Compound	Space group	Functional	Result
monoclinic ordered Sn0.5Ge0.5Te	Pm	r2SCAN+rVV10	electron DOS effective mass 0.20 m_e; electron effective density of states (Nc) at room temperature 2.2e+18 cm⁻³; energy separation to the next conduction band 0.12 eV; effective mass (holes) 0.10 m_e; hole DOS effective mass 0.11 m_e; effective density of states for holes at room temperature 8.8e+17 cm⁻³
tetragonal Hf2ZrPd2	P4/mbm	r2SCAN	ħω_p (intraband, unscreened) 2.56 eV; minimum unscreened ħω_p over polarizations 2.31 eV; lowest plasmon energy 14.41 eV; Q_LSP (−ε′/ε″) at 633 nm 0.36; solar absorptivity of the opaque material 38 %; luminous transmittance of a 10 nm thick film 25 %
hexagonal C6H6N9Na3O3	P-62c	r2SCAN+rVV10	number of 2p electrons per carbon atom in filled states 2.0; DOS-weighted average of E − E_VBM over occupied C 2p states -5.27 eV; number of 2p electrons per oxygen atom in filled states 5.1; DOS-weighted average of E − E_VBM over occupied O 2p states -3.99 eV; number of 2p electrons per nitrogen atom in filled states 3.8; DOS-weighted average of E − E_VBM over occupied N 2p states -3.24 eV
monoclinic Fe5O8	C2/m	r2SCAN+U	J_s 0.33 T